When Cu2CdGeS2Te2 (Fmm2, No. 42) (uniaxial strain ∥ [001]: +1.5%) is calculated with r²SCAN, the volume is 24.1 Å3/atom.

When PdS6Br2 (P-1, No. 2) (uniaxial strain ∥ [001]: +1%) is calculated with rev-vdW-DF2, the calculated direct gap Eg,dir is 0.944 eV.

When AlBP2 (R3m, No. 160) is calculated with GGA-PBEsol, the compression modulus is 109 GPa.

We ran r²SCAN on Sr2SnO4 (strontium orthostannate) (P21/c, No. 14) and found that its minimum first-shell distance around O is 1.937 angstrom and its longest O–X distance (X = first-shell neighbor) is 1.986 angstrom.

When RbKCu2C4 (P-4m2, No. 115) is calculated with GGA-PBEsol, the calculated direct gap Eg,dir is 1.770 eV.

When RuAl2 (I4/mmm, No. 139) (uniaxial strain ∥ [110]: +2%) is calculated with WC, the strain energy per atom is 5.120 meV per atom and the uniaxial stress (tension positive) is 5.852 GPa.

We ran AM05 on Sr2Pd3ZnGe4 (P-4m2, No. 115) and found that its DOS within ~0.2 eV of EF is 0.452 states/eV per atom.

When RbMnVF6 (P312, No. 149) is calculated with EV93, the largest atomic spin magnetic moment is 4.573 μB.